{"compound": "Mg2SnGeN4", "space_group": "Pc, #7", "system": "C-on-N substitution (site 4 of 4), 6.25% C doping", "method": "DFT-PBE", "a [Å]": 5.412, "b-axis length [Å]": 6.850, "unit cell dimension c [Å]": 5.742, "⟨dNN⟩ (dopant site, 4-fold coordination) [Å]": 2.153, "change in cell volume per atom [%]": 1.000}
{"compound": "YAlO3", "space_group": "P3m1", "method": "DFT-PBE", "electron band mass [mₑ]": 0.39}
{"compound": "KMg2Zn2AsO3", "space_group": "Amm2, #38", "method": "DFT-PBE", "electron band mass [mₑ]": 0.07}
{"compound": "L12 Fe3Pt", "space_group": "Pm-3m, #221", "system": "(111) facet, slab thickness = 4.3 Å", "method": "DFT (r2SCAN)", "WF [eV]": 4.84}